DFT results

1. monoclinic Cu2 O7 Th1 Ti2 (C2/m), (001) surface plane: DFT (r2SCAN) surface energy γ 1.05 J/m^2
2. MgPd8Sb2 (Immm): DFT (r2SCAN) enthalpy of formation -0.47 eV atom⁻¹
3. orthorhombic Al3 P1 Se3 (Cmc21): derived from HSE06, and from the study of doping limits (r2SCAN, against HSE06's band edges) doping-limit window width 2.04 eV
4. monoclinic C16 Ca1 Hf31 N16 (Cm), (001) surface plane: DFT (r2SCAN) surface energy γ 1.64 J/m^2
5. NaH (Fm-3m): r2SCAN+rVV10 effective mass of electrons 0.48 mₑ
6. rhombohedral Ba1 P2 Th1 (R-3m): DFT (r2SCAN) enthalpy of formation -1.59 eV atom⁻¹
7. tetragonal Mn1 Ni3 (I4/mmm): DFT (r2SCAN) enthalpy of formation -0.13 eV atom⁻¹
8. trigonal B12 Ba2 Y9 (P321): r2SCAN+rVV10 (remark: the magnetic order is undecided) magnetic moment per atom 0.12 μ_B/atom
9. tetragonal Pt3 Sc1 Y4 (I4/mcm): DFT (r2SCAN) V/N 23.5 Å3/atom
10. monoclinic O8 Te2 Zr1 (P21), spin-unpolarized: DFT (r2SCAN) crystallographic density D_x 6.00 g/cm3, cohesive energy per atom 4.66 eV atom⁻¹
11. TiNi2Pt10Zn3 (P4/mmm): DFT (r2SCAN) maximum atomic magnetic moment μ_max 0.88 Bohr magnetons, μ_0M_s 0.00 T, abs((N_↑ − N_↓)/(N_↑ + N_↓)) at E_F 0.00 %, energy advantage of parallel spin alignment over the best alternative arrangement -6 meV per magnetic atom
12. monoclinic Be1 Na2 Se4 Si1 (Pc), (011) surface plane: DFT (r2SCAN) surface energy γ 0.28 J/m^2
13. tetragonal Ge1 Sb1 Zr6 (P-4): DFT (r2SCAN) bulk modulus B 113 GPa
14. tetragonal Nb1 Rh1 (P4/mmm): DFT (r2SCAN) magnetic moment per atom 0.00 μ_B/atom
15. tetragonal Al5 Co4 Li3 (P4/mmm): DFT (r2SCAN) (remark: the magnetic order is undecided) maximum atomic magnetic moment μ_max 0.78 Bohr magnetons, μ_0M_s 0.00 T, abs((N_↑ − N_↓)/(N_↑ + N_↓)) at E_F 0.00 %, energy advantage of parallel spin alignment over the best alternative arrangement -3 meV per magnetic atom
16. cubic Ir7 Re1 (Fm-3m): DFT (r2SCAN) crystallographic density D_x 22.37 g/cm3, ΔE vs. competing phases 60 meV atom⁻¹, cohesive energy per atom 7.19 eV atom⁻¹, density of states at the Fermi energy 0.90 per eV per atom